Computed values

compound  system  method  remark  ¹⁷O quadrupole coupling C_Q (eQV_zz/h) [MHz]  electric field gradient asymmetry parameter
amorphous indium gallium zinc oxide with an atomic ratio of In:Ga:Zn = 2:3:1  O atom (bonded to 1 In, 1 Ga and 1 Zn at 1.84 to 2.07 Å), defect-free, melt-quenched sample 7  DFT-r2SCAN  such values missed their lab check; a learned potential made the glass  5.49  0.83